First-principles data

LiMg6InS8 [#225] by r2SCAN -> modulus of rigidity (G) 52 GPa, elastic modulus (E) 127 GPa
BaLa9Ge2S8 [#129] by r2SCAN -> net magnetic moment μ 0.00 μ_B/atom
Y4Pt7Ga6 [#229] by r2SCAN -> density 11.37 g/cm3, cohesive energy of the solid 5.13 eV per atom, density of states at the Fermi energy 0.616 per eV per atom
Ba3Sb2O [Pbam] by r²SCAN+rVV10 -> density 5.55 g/cm3, formation energy ΔEcp relative to the most competing phases -22 meV atom⁻¹, cohesive energy of the solid 4.31 eV per atom
Rb2NaBi [#194] by HSE06 (remark: without spin-orbit coupling) -> calculated Eg 0.37 eV
La4LuON4 [#12] by r²SCAN+rVV10 -> net magnetic moment μ 0.00 μ_B/atom
(20-1) Zn12Sn5Si7N24 surface [#5] by r2SCAN -> surface energy per unit area 1.97 J/m^2
HfNb2O6 [P42/mnm], (001) surface by r2SCAN -> surface energy per unit area 1.12 J/m^2
CaTi2O5 [#1], start: r²SCAN by G0W0@r²SCAN -> lowest direct QP gap from one-shot GW starting from r2SCAN 3.62 eV, minimum direct gap minus fundamental gap from G0W0 on top of r2SCAN 0.00 eV
Ba3AsCl3 [#221] by r²SCAN+rVV10 -> K0 31 GPa
Fe2MnGa [P21/m], interstitial H by r2SCAN -> H–host binding energy for a single guest atom 0.02 eV, change in cell volume induced by one extra hydrogen atom 2.9 Å³, change in total cell magnetisation on addition of one hydrogen atom 0.19 μ_B, net moment loss −ΔM on addition of one H atom -0.19 μ_B
(11-1) MgCd3GeS6 surface [#9] by r2SCAN -> surface energy per unit area 0.44 J/m^2
(103) ordered TiRu2Sn0.5Si0.5 surface [#141] by r²SCAN+rVV10 -> surface energy per unit area 2.86 J/m^2
MgIn10Se8S8 [R-3m] by r2SCAN -> mean atomic volume 24.8 Å³/atom
Nb9C6Sb2 [#8] by r2SCAN -> modulus of rigidity (G) 99.4 GPa, elastic modulus (E) 253 GPa
ordered Sr0.5Ca0.5Te0.5Se0.5 [#129] by r²SCAN+rVV10 -> K0 44 GPa
Li2Ba4OF8 [#123] by r2SCAN -> density 4.85 g/cm3, formation energy ΔEcp relative to the most competing phases 76 meV atom⁻¹, cohesive energy of the solid 5.08 eV per atom
BaTi4O3N3 [#139], compare: mixture by PBEsol -> V_PBEsol 11.43 Å³/atom, energy of formation ΔEf (GGA-PBEsol) -2.445 eV per atom
YPd2Si [Pnma], (201) surface by r2SCAN -> workfunction 3.88 eV
AgNb2Se4 [Cmce], (001) surface by r2SCAN -> surface energy per unit area 0.39 J/m^2
TlTaO3 [#227] by PBEsol -> density 9.57 g/cm3, formation energy ΔEcp relative to the most competing phases -56 meV atom⁻¹
La4Ir11 [#164] by r²SCAN+rVV10 -> ΔHf -0.59 eV per atom
Tl5Ir3O14 [R-3m] by r2SCAN -> mean atomic volume 12.7 Å³/atom
B8SbAs5P2 [#6], H_i by r²SCAN, against HSE06's band edges -> donor level below the CBM 1.64 eV, energy of the defect's acceptor level (E_VBM = 0) 0.58 eV, deepest defect energy level (above the VBM or below the CBM, whichever is closer) 0.58 eV, formation energy of H_i⁺ at the VBM 2.58 eV
ordered In0.25Al0.75Sb [#25], H_i by the study of a defect (r²SCAN+rVV10, against HSE06's band edges) -> ΔHf of the defect at EF = E_VBM + Eg/2 in its most favorable growth limit 1.33 eV
NaBiNiTeO6 [#4] by r²SCANh -> maximum atomic magnetic moment μ_max 1.70 μ_B, spontaneous magnetization 0.00 T, magnetic energy difference ΔE = E_other − EFM (lowest-energy other order) -6 meV per magnetic atom
brannerite-type MnV2O6 [C2/m] by r²SCAN+U (remark: the magnetic order is undecided) -> maximum atomic magnetic moment μ_max 4.10 μ_B, spontaneous magnetization 0.57 T, magnetic energy difference ΔE = E_other − EFM (lowest-energy other order) 0.0 meV per magnetic atom
Ti5V2B6C3 [#65] by r2SCAN -> net magnetic moment μ 0.00 μ_B/atom
InPaO4 [#13] by r2SCAN -> high-frequency dielectric constant ε∞ (r2SCAN) 5.15
(211) ZrZn3 surface [#221] by r2SCAN -> workfunction 3.69 eV
Rb4Co2W2N7 [P-1] by r2SCAN -> density 5.28 g/cm3, formation energy ΔEcp relative to the most competing phases 86 meV atom⁻¹, cohesive energy of the solid 4.51 eV per atom
CaCd2ZnO4 [R-3m] by r2SCAN -> density 6.65 g/cm3, formation energy ΔEcp relative to the most competing phases 71 meV atom⁻¹, cohesive energy of the solid 3.90 eV per atom